According to r²SCANh, trigonal BC4N (space group P3m1) has an average volume per atom of 5.7 Å³ per atom. According to DFT-r2SCAN, orthorhombic Au4LiRb (space group Cmmm) has an average volume per atom of 21.4 Å³ per atom.